Calculated properties

Q: What does rev-vdW-DF2 give for Al(CH3)(ads) on Rh(211) (1.07 nm² of surface per periodic cell) (remark: at best metastable in rev-vdW-DF2; a forced packing, past saturation)?
A: The Φ(θ = 12.2 nm⁻²) is 4.31 eV and the average net Bader charge on each adsorbate at 12.2 nm^-2 is 1.21 e.

Task: estimate the PBEsol + Boltzmann transport with a constant mean free path result for C15 NaPt2 (Fd-3m) (r2SCAN structure) (remark: not checked against measurements).
Answer: transverse orbital magnetoresistance ratio averaged over three axes for field times mean free path of 100 T nm 1.5 %, transverse orbital magnetoresistance ratio averaged over three axes for field times mean free path of 1000 T nm 37 %, longitudinal orbital MR (three-axis average, field × mean free path = 100 T nm) 0.65 % and longitudinal orbital MR (three-axis average, field × mean free path = 1000 T nm) 13 %

Q: What does LAK on r2SCAN geometries give for an In atom (bonded to 5 O and 1 H; to 6 O without the defect; 1.93 Å from the defect) at interstitial H (charge -1; as H on metal; nearest metals Zn at 1.6 Å, In at 1.9 Å, In at 3.0 Å, Zn at 3.3 Å and Zn at 3.3 Å) in amorphous In-Ga-Zn oxide (In:Ga:Zn = 2:2:1) (remark: such values missed their lab check, which had only other elements; a learned potential made the glass; usually not the lowest form at this charge; includes a lasting rearrangement of the glass)?
A: The ¹¹⁵In NQCC (C_Q) is -134 MHz.

Q: What does optB88-vdW//rev-vdW-DF2 give for the elementary step MoO(NH3)(OH)* → MoO(NH2)(OH)* + H* on β-Mo2N(001) (Mo/N termination) (remark: this method puts whole depositions too far uphill)?
A: The ΔE_rxn (species adsorbed separately) is -0.31 eV.

Task: estimate the HSE06 on r2SCAN geometries result for a Zn atom (neighbours O at 1.92, 1.92 and 2.00 Å; nearest metal Ga at 2.68 Å; 1.82 Å from the defect) at an O vacancy (charge +1; the missing O was bonded to 1 Ga and 2 Zn; nearest metals Ga at 1.6 Å, Zn at 1.8 Å, Zn at 2.3 Å, Ga at 3.1 Å and Ga at 3.5 Å) in a-Ga-Zn-O (cation ratio Ga:Zn = 1:1) (remark: a learned potential made the glass; this form is never the stable one in HSE06).
Answer: local s spin magnetization inside the PAW sphere 0.021 electrons, p-orbital spin population in the atom's PAW sphere 0.042 electrons and d contribution to the atomic spin moment inside the PAW sphere 0.018 electrons

Q: What does RPBE give for a single Cu atom adsorbed on a pseudomorphic Nb bilayer on W(110) (remark: the same calculation in r2SCAN+rVV10 missed its lab check on metal adatoms; the added element's arrangement is assumed)?
A: The adsorption energy referenced to the isolated gas-phase atom (negative if bound) is -2.998 eV.

Task: estimate the r2SCAN+rVV10 result for an N atom (in H8NSi3; bonded to 3 Si) of the adsorbed product of the step O-H* + SiH3(NSi2H6) → O-SiH2(NSi2H6)* + H2 on amorphous SiO2 surface at a coverage of 4.1 OH per nm² (coverage 0.69 × 10¹⁴ cm⁻²) (remark: one small patch, and a learned potential made the glass; the surface is metastable, as it has a lower form; the product may have lower forms).
Answer: smallest bonded N–Si distance 1.72 Å, N-Si bond length (max) 1.75 Å and Δz above the uppermost heavy atom of the adsorbate-free surface -0.1 Å

Q: What does r2SCAN meta-GGA give for an extra Sb atom in fluorosilicate glass (SiOF) with 7% F (q = 0, cell-to-cell mean) (remark: the glass is a bond-switching model)?
A: The Bader charge of Sb in the initial-state minimum before the hop is 0.12 e, the total magnetic moment in the initial state of migration is 3 Bohr magnetons, the nearest-neighbor distance of Sb in the initial state of migration is 3.21 Å and the strain energy of the amorphous host at the initial state of the hop is 0.05 eV.

Q: What does scalar-relativistic r2SCAN give for a free pair of neutral fluorine and barium atoms (lowest electronic state found, positive when Ba carries the partial positive charge)?
A: The dipole moment function μ(R) at R = 0.5 Å is 0.23 D, the dipole moment function μ(R) at R = 0.6 Å is 3.96 D, the dipole moment function μ(R) at R = 0.7 Å is 4.58 D, the dipole moment function μ(R) at R = 0.8 Å is 2.23 D, the dipole moment function μ(R) at R = 0.9 Å is 0.30 D and the dipole moment function μ(R) at R = 1 Å is -0.87 D.

Task: estimate the PBE0-D3(BJ) result for the gas-phase reaction CoCl2(tmeda) → CoCl(tmeda) + Cl (tmeda: tetramethylethylenediamine).
Answer: bond dissociation enthalpy at 298 K 423.4 kJ mol⁻¹ and reaction entropy at 298 K and 1 bar 141 J/(mol K)

Task: estimate the ωB97X-D3(BJ) result for the gas-phase reaction RuCp2 + Si(CH3)(OSiH3)3 → Ru(CH3)Cp + Si(OSiH3)3(cyclo[CHCHCHCHCH]) (second reactant: a molecular model of a methyl; surface modeled: a low-k organosilicate) (remark: another of the model's groups binds in the highest saddle, which may lie too low).
Answer: activation entropy at 298 K and 1 bar relative to the separated reactants on the singlet surface -212.2 J/(mol K) and zero-point energy of the singlet transition state relative to the separated reactants 3.6 kJ mol⁻¹

Task: estimate the GGA-PBEsol result for Gd-substituted GaN in the layered hexagonal phase, kept flat, with Gd at 8.33% cation-site occupancy (in-plane lattice fixed to that of wurtzite (0001) at +2% biaxial strain, one Ga44Gd4N48 special quasirandom structure) (remark: not checked against measurements).
Answer: ΔE relative to the wurtzite film 399.3 meV per formula unit

Q: What does LAK give for V3Ga2N (P4132) (r2SCAN structure) (remark: a lower, magnetic state may exist)?
A: The vF (Fermi-surface average) is 1.67 ×10⁵ m/s.

Task: estimate the ωB97X-D3(BJ) result for the post-reaction complex of the ligand exchange Ni(CH2CHCH2)2 + AlH3 → NiH(CH2CHCH2) + AlH2(CH2CHCH2) in the gas phase (2S+1 = 1).
Answer: Al-C internuclear distance for the bond formed in going from reactants to products 1.97 Å and Mayer bond order of the new Al–C bond made by the reaction 1.05

Q: What does ωB97M-V//PBE0-D3(BJ) give for the gas-phase reaction SiHMe(OEt)2 + H2O → SiMe(OH)(OEt)2 + H2 (remark: not checked against measurements; the barrier from the reactants' complex may be much higher)?
A: The enthalpy of activation, ΔH‡, at T = 298 K for a single step, with separated reactants as the zero of enthalpy is 127.3 kJ mol⁻¹, the activation Gibbs energy ΔG‡ at 298 K and 1 bar for a single step, with separated reactants as the zero of energy is 176 kJ mol⁻¹, the activation Gibbs energy ΔG‡ at 500 K and 1 bar for a single step, with separated reactants as the zero of energy is 210 kJ mol⁻¹ and the activation Gibbs energy ΔG‡ at 700 K and 1 bar for a single step, with separated reactants as the zero of energy is 244 kJ mol⁻¹.

Task: estimate the r2SCAN on rescaled RPBE geometries result for O bound to a monovacancy in nickel (Fm-3m) (FM state, O 4-fold coordinated to Ni) (remark: not checked against measurements; this functional tends to overestimate metals' moments).
Answer: interstitial O–vacancy binding energy without zero-point correction (positive = attractive) 1.49 eV and energy released on trapping interstitial oxygen at the vacancy (positive if exothermic, with RPBE zero-point correction) 1.51 eV

Q: What does RPBE ΔSCF on r2SCAN+rVV10 geometries give for an O atom (in CO; bonded to C; one of 2 alike) of reacted Mo(CO)6 (split into C4MoO4 (on Ir) and 2 × CO (on Ir)) on bare Ir(111) (coverage 0.98 per nm²) (remark: its lab check passed, but had no case like this; other products may be lower)?
A: The oxygen 1s electron binding energy below the Fermi level after calibration against a single experimental peak is 532.00 eV.

Q: What does r2SCAN meta-GGA give for HfO2:(La,Mo) in the polar Pca2₁ phase, on 6.25% and 3.12% of cation sites respectively (stress-free, Hf29La2MoO64 SQS supercell, one configuration) (remark: not checked against measurements)?
A: The ⟨ε∞⟩ is 4.82.

Q: What does optB88-vdW//rev-vdW-DF2 give for Co(CH2CHCH2)(CO)3 adsorbed on Co/Si-terminated CoSi(100) (remark: the same calculation in rev-vdW-DF2 missed its lab check on binding energies; some starts fell apart, so it may be short-lived)?
A: The adsorption free energy in the harmonic approximation at 200 °C and 10 Pa is -0.42 eV, the adsorption free energy in the harmonic approximation at 300 °C and 10 Pa is -0.10 eV and the adsorption free energy in the harmonic approximation at 400 °C and 10 Pa is 0.21 eV.

Task: estimate the r2SCAN meta-GGA result for a single F-for-O substitution in an amorphous oxide with cation composition In:Ga:Zn = 2:1:2 (site: O, original coordination: 2 Ga (1.82, 1.85 Å) + 1 Zn (1.98 Å), Fermi level: CBM, reference states: ½F2 and ½O2) (remark: a learned potential made the glass; not checked against measurements; one site in one model).
Answer: formation energy in charge state +1 -1.01 eV

Q: What does r2SCAN ΔSCF on r2SCAN+rVV10 geometries give for a surface O atom (bonded to 3 Sn; 3.3 Å below the surface's top heavy atom; one of 6 alike) of hydroxylated rutile SnO2(110), with 4.7 terminal OH and 4.7 bridging OH per nm² (remark: its lab check passed, but had no case like this)?
A: The O 1s BE (vs. E_vac, one-point calibration to experiment) is 536.24 eV, the XPS chemical shift of O 1s from the substrate component is 0.24 eV, the initial-state term of ΔEB(O 1s) relative to the substrate line is 0.11 eV and the final-state relaxation term in BE(O 1s) − BE(substrate O 1s) is 0.13 eV.

Task: estimate the r2SCAN meta-GGA result for an interstitial Li atom in hydrogenated amorphous carbon (a-C:H) containing 36 at.% H (total cell charge 0, mean over cells of the lowest-energy site) (remark: not checked against measurements; the glass is a bond-switching model; charge or spin leaves the guest in some cells).
Answer: solution energy referenced to bulk Li -0.15 eV and solution energy relative to a free lithium atom -1.73 eV

Task: estimate the ωB97X-D3(BJ) result for the gas-phase TS connecting the reactants HCl and cyclo[OSiH2OSiH2OSiH2] with the product HOSiH2OSiH2OSiH2Cl (singlet path; second reactant: a molecular model of a siloxane ring of three Si; surface modeled: silica).
Answer: d(H–Cl) of the breaking bond 1.83 Å, MBO(H–Cl) for the breaking bond 0.30, d(Si–O) of the breaking bond 1.80 Å, MBO(Si–O) for the breaking bond 0.72, forming H–O bond length 1.03 Å and Mayer bond index for the forming H-O bond 0.70

Task: estimate the transition-state theory on ωB97M-V//r2SCAN+rVV10 result for the reaction O-H* + Ru(C6H6)(chd) → O-Ru(C6H6)(chd·H)* (Ru(C6H6)(chd) = (benzene)(1,3-cyclohexadiene)ruthenium) on a-HfO2 with a surface OH coverage of 6.7 per nm² (A = 1.19 nm², P = 10 Pa) (remark: r2SCAN+rVV10 missed its lab check on sticking probabilities; a lower path may exist; one patch of a glass that a learned potential made).
Answer: Arrhenius activation energy of the surface reaction starting from the adsorbed state at 250 °C 1.23 eV, base-10 logarithm of the unimolecular rate constant from the adsorbed state in s⁻¹ at 250 °C -0.3, log10 of the back-reaction rate constant in s⁻¹ at 250 °C 7.4 and log10 of the gross forward rate per site in s⁻¹ at 250 °C, not corrected for the reverse reaction -1.6

Q: What does r2SCAN+rVV10 give for polar orthorhombic (Pca21) Hf0.5Zr0.5O2 with Ge on 6.25% of the cation sites ((111) film at +2% biaxial strain, one quasi-random Hf15Zr15Ge2O64 cell, single domain, axis 1 the long one and 3 along the polarization as counted from fluorite) (remark: functionals disagree widely)?
A: The clamped-ion e33 is 0.52 C/m² and the internal-strain part of the piezoelectric stress constant e33 is -2.85 C/m².

Task: estimate the harmonic transition-state theory on rev-vdW-DF2 result for the reaction AlH(Cp)* → AlH* + (Cp)* on Al/Ni-terminated NiAl(110) (remark: this method missed its lab check on barriers; the barrier may be too low, as DFT didn't follow the whole path).
Answer: log10 of the forward rate constant in s⁻¹ at 200 °C -0.9, log10 of the forward rate constant in s⁻¹ at 300 °C 1.4, log10 of the forward rate constant in s⁻¹ at 400 °C 3.0 and lg(k_rev/s⁻¹) at 300 °C, site-normalised, unit coverages 4.1

Q: What does r2SCAN ΔSCF on r2SCAN+rVV10 geometries give for a surface O atom (bonded to H and Ta, and to Ti of the adsorbate; 1.0 Å below the adsorbate-free surface's top heavy atom) beside the adsorbed product of the step O-H* + Ti(NMe2)4 → O-Ti(NMe2)3* + HNMe2 on amorphous Ta2O5 surface at a coverage of 4.7 OH per nm² (coverage 0.79 × 10¹⁴ cm⁻²) (remark: its lab check passed, but had no case like this; one small patch, and a learned potential made the glass; the surface is metastable, as it has a lower form; the product may have lower forms)?
A: The O 1s XPS binding energy referred to the vacuum level of the surface before adsorption and calibrated to a single measured peak is 536.09 eV, the XPS chemical shift of O 1s from the substrate component is 0.86 eV, the initial-state term of ΔEB(O 1s) relative to the substrate line is 0.01 eV and the final-state relaxation term in BE(O 1s) − BE(substrate O 1s) is 0.85 eV.

Task: estimate the CCSD(T)//ωB97X-D3(BJ) result for the gas-phase ion-pair formation e⁻ + W(O)Me → WMe⁺ + O⁻ + e⁻ (remark: not checked against measurements).
Answer: thermochemical onset at 0 K 13.29 eV

Task: estimate the r2SCAN-D4//ωB97X-D3(BJ) result for the gas-phase dissociative ionization e⁻ + HfF(NMe2)2 → HfF(NMe2)⁺ + NMe2 + 2 e⁻ (remark: not checked against measurements).
Answer: thermochemical onset at 0 K 10.18 eV

Q: What does r2SCAN meta-GGA give for the 12 non-hydroxyl O atoms (those within 4 Å of the defect) at interstitial H (charge +1; as a hydroxyl; nearest metals Zn at 2.5 Å, Zn at 2.5 Å, Zn at 2.5 Å, Zn at 2.6 Å and Zn at 2.7 Å) in amorphous In-Zn oxide (In:Zn = 1:3) (remark: not checked against measurements; a learned potential made the glass; without the cell's charged background, about 0.2 eV higher per unit of positive charge)?
A: The average initial-state O 1s BE shift vs. the same atoms in the defect-free cell is 0.00 eV.

Task: estimate the ωB97M-V//ωB97X-D3(BJ) result for gaseous SbH3 (name: antimony trihydride) (remark: the ion is at best metastable).
Answer: weight of Sb-centered 5p orbitals in the relaxed anion's excess-electron orbital 47 %, weight of H-centered 1s orbitals in the relaxed anion's excess-electron orbital 38 %, weight of Sb-centered 5s orbitals in the relaxed anion's excess-electron orbital 4 %, added-electron orbital character not attributable to occupied free-atom shells (geometry-optimized anion) 10 % and root-mean-square orbital radius r_rms of the excess electron (relaxed anion) 2.3 Å

Q: What does transition-state theory on RPBE with PBEsol's prefactor give for a single Ru adatom on two layers of pseudomorphic Co on Cu(111) (remark: not checked against measurements; the added element's arrangement is assumed; only a scale, as the barrier is under 3 kT)?
A: The rate constant k_hop(25 °C) per path, easiest direction is 1.4e+11 s⁻¹, the rate constant k_hop(100 °C) per path, easiest direction is 2.4e+11 s⁻¹, the rate constant k_hop(250 °C) per path, easiest direction is 4.6e+11 s⁻¹ and the rate constant k_hop(400 °C) per path, easiest direction is 6.5e+11 s⁻¹.